According to optB88-vdW, CsRbBrI (P4/mmm) (-1% strain applied along the [100] axis) (remark: without LO-TO splitting) has a highest optical phonon frequency at Γ of 100 cm⁻¹.
At the HSE06 level, Cs₂ReF₆ (P3̄m1) ((0001) in-plane biaxial strain of +1.5%) shows a calculated electronic band gap of 4.23 eV.
At the r2SCAN level, Pb₃ZrTi₂O₉ (Pm) (+2.4% strain along the [001] axis, no transverse cell relaxation) shows a ⟨dNN⟩ of 2.023 Å, a smallest first-neighbour distance of zirconium of 2.004 Å and a maximum first-shell Zr–neighbour separation r_max of 2.309 Å.
At the PBEsol level, Ir₇Al₃ (C2/m) ((010) in-plane biaxial strain of -2%) shows a calculated electronic band gap of 0.00 eV.
At the DD-r²SCANH level, TlCaSbBr₆ (P312) shows a calculated electronic band gap of 3.93 eV.
At the r2SCAN level, CaCoAgSi2 (I-4m2) shows an elastic stiffness coefficient c13 of 67.02 GPa, an elastic stiffness coefficient c33 of 189.8 GPa, an elastic stiffness coefficient c44 of 63.91 GPa, a maximum atom-resolved spin moment of 1.501 μ_B, a Hill-averaged Poisson ratio of 0.242 and a longitudinal wave velocity of the polycrystalline aggregate of 5.903 km s⁻¹.
At the optPBE-vdW level, Bi₂Se₃ (P2₁/m) shows a strong optical absorption onset E_onset at 10 μm⁻¹ of 1.541 eV, a reflectivity at 589 nm of 53.14 %, a real part of the complex refractive index at 589 nm of 5.714, a 589 nm extinction coefficient of 1.924, a real part of the complex refractive index at 193 nm of 0.881 and a 193 nm extinction coefficient of 1.242.
According to PBEsol, KCaTa₂O₆ (Cmmm) has an average volume per atom of 12.6 Å³ per atom.
According to MACE-MPA-0 (machine-learned potential), Al₂AsBi (I4̄2d) has a ΔHf of -0.15 eV per atom.
According to SevenNet-0+D3(BJ) (machine-learned potential), LaLu2TaO7 (Cmcm) has a bulk modulus B0 of 163 GPa.
At the r2SCAN level, Ga₃Al₅N₇Sb (P3m1) shows an average volume per atom of 12.8 Å³ per atom.
At the PBEsol level, AgAu₄PdSn₂ (Pm) (Pm ordering, 67% unlike pairs) shows a calculated electronic band gap of 0.00 eV.
At the r2SCAN level, Ti₈Co₇Ir (I4/mmm) (under 4 GPa pressure) shows a (V − V0)/V0 of -2.208 %.
According to rVV10, C₁₂H₁₆CdN₂O₈ (C2/m) has an electron band mass of 2.08 m0.
According to PBEsol, Cu3Rh2PtNi2 (Cm) has a mean density of states in a window of roughly ±0.2 eV centred on EF of 1.308 states/eV per atom, a near-EF spin polarization of -15.91 % and a maximum atom-resolved spin moment of 0.446 μ_B.
At the PBEsol level, RbAgCu₂H₄ (F4̄3m) shows a ΔHf of 0.22 eV per atom.
According to HSE06, NCl (P1̄) has a calculated Eg (direct) of 4.546 eV.
According to HSE06, RbIBr₂ (R3̄m) (+1.2% strain applied along the [0001] axis) has an average volume per atom of 55.6 Å³ per atom.
At the mBEEF level, FePbTeO₆ (P3̄1c) shows a calculated electronic band gap of 0.86 eV.
According to r²SCAN+D3(BJ), Ta4SeS11 (Pm) (-1% biaxial strain in the (010) plane) has a calculated Eg (direct) of 0.410 eV.
According to HSE06, anti-ThCr2Si2-type Gd₂BiO₂ (+2% (001) biaxial strain, out-of-plane dimension fixed) has a mean density of states in a window of roughly ±0.2 eV centred on EF of 0.112 states/eV per atom, a near-EF spin polarization of -1.72 %, a maximum atom-resolved spin moment of 6.939 μ_B, a strain energy per atom of 10.16 meV per atom and an average in-plane stress (tensile positive) of 3.703 GPa.
According to r²SCAN+D3(BJ)-ATM, Hf₃NbO₈ (Cmmm) (-1% strain applied along the [001] axis) (remark: doubtful: a missing or small moment may come from starting with too little spin, or none) has a mean density of states in a window of roughly ±0.4 eV centred on EF of 0.410 states/eV per atom.
According to r2SCAN, Ga₆Al₂P₅Sb₃ (R3m) (+1.6% (112̄0) biaxial strain, out-of-plane dimension fixed) has a ⟨dNN⟩ of 2.439 Å, a smallest first-neighbour distance of phosphorus of 2.378 Å and a maximum first-shell P–neighbour separation r_max of 2.484 Å.
At the LDA level, Ca₂Pb₄Se₃S₃ (P2/m) shows a bulk modulus B0 of 62 GPa.